First-principles data

Q: What does rev-vdW-DF2//r2SCAN+rVV10 give for the reaction O-H* + Hf(MeCp)2Me(OMe) → O-Hf(MeCp)2Me* + MeOH (Hf(MeCp)2Me(OMe) = methoxo(methyl)bis(methylcyclopentadienyl)hafnium) at a full inhibitor layer of ethanol (bound by EtOH + OH* → C2H5O* + H2O; 5.9 per nm²), less one molecule per cell, on amorphous HfO2 with 6.7 OH per nm² (1.19 nm² cell) (remark: not checked against measurements; a spectator ligand has slipped on or left its metal; one patch of a glass that a learned potential made)?
A: The E_TS − E(separated reactants) is 2.09 eV, the activation barrier from the adsorbed state is 2.90 eV, the change in transition-state energy on inhibition, inhibited minus uninhibited, most favourable site on each surface is 2.58 eV, the ΔE, separated reactants → adsorbed products is 2.08 eV and the net reaction energy with reactants and products at infinite separation is 2.25 eV.